Simulation summary

| crystal | space group | system | method | result |
|---|---|---|---|---|
| TaPd2 | Cmcm | +0.8% biaxial strain in the (001) plane | PBEsol | lattice constant a 8.426 Å; lattice constant b 4.768 Å; lattice constant c 4.670 Å; density 13.94 g/cm³; mean distance to the nearest neighbour 2.700 Å; shortest distance from Ta to its first shell of neighbours 2.700 Å |
| Li2GeSeTe | P21/m | - | vdW-DF-cx | hole mass (harmonic mean over directions) 0.768 m_e |
| SrZn2Cl4F2 | C2/m | - | r2SCAN | energy of formation -2.2 eV per atom |
| hexagonal IrNbRu | P6$_3$/mmc, hexagonal | - | r2SCAN | resistivity from phonons at 300 K (in the basal plane) 29.37 μΩ cm; resistivity from phonons at 300 K (along c) 22.60 μΩ cm; electron-phonon coupling constant λ 0.463; electrons' mean free path at 300 K 7.086 nm |